DFT results

We ran HSE on the (11-20) surface of PbCd2STe2 [P3m1] (11.7 Å film) and found that its surface energy per unit area is 0.19 J/m2.
We ran r²SCAN on the (100) facet of Y$_{5}$InTe$_{4}$ [No. 87] (9.6 Å thick film) and found that its surface energy per unit area is 0.80 J/m2.
We ran HSE on the (11$\bar{2}$0) facet of V$_{4}$AgGaC$_{2}$ [No. 187] (4.3 Å thick film) (remark: doubtful: it includes the strain energy of another functional's geometry) and found that its surface energy per unit area is 2.40 J/m2.
When the (100) facet of LaZnNiGe$_{2}$ [No. 119] (8.3 Å thick film) is calculated with DFT-LDA (remark: doubtful: it includes the strain energy of another functional's geometry), the surface energy per unit area is 1.46 J/m2.
When the (110) facet of WPd$_{5}$Cu$_{4}$ [No. 123] (7.9 Å thick film) is calculated with SOGGA (remark: doubtful: it includes the strain energy of another functional's geometry), the surface energy per unit area is 2.18 J/m2.
We ran DFT-LDA on the (010) facet of TlHfS$_{2}$Cl [No. 11] (12.8 Å thick film) (remark: doubtful: it includes the strain energy of another functional's geometry) and found that its surface energy per unit area is 0.58 J/m2.
We ran r2SCAN+D4 on the (010) facet of Ga$_{4}$N$_{2}$PAs [No. 8] (3.5 Å thick film) (remark: doubtful: it includes the strain energy of another functional's geometry) and found that its surface energy per unit area is 0.36 J/m2.
We ran DFT-LDA on the (100) facet of silver aluminum sulfide [No. 33] (6.6 Å thick film) (remark: doubtful: it includes the strain energy of another functional's geometry) and found that its surface energy per unit area is 0.32 J/m2.
We ran PET-MAD-S 1.6 (machine-learned potential) on the (110) facet of Pd$_{2}$Au$_{2}$Ag$_{3}$ [No. 12] (3.7 Å thick film) and found that its surface energy per unit area is 1.36 J/m2.
When the (010) facet of ordered CuTe$_{0.5}$Se$_{1.5}$ [No. 9] (11.4 Å thick film) is calculated with r²SCAN, the surface energy per unit area is 0.20 J/m2.
When the (100) surface of BiPO4 [Cmcm] (3.5 Å film) is calculated with GGA-PBEsol, the surface energy per unit area is 0.41 J/m2.
We ran r²SCAN on the (110) surface of CoNiZnGe [F-43m] (6.0 Å film) and found that its surface energy per unit area is 1.35 J/m2.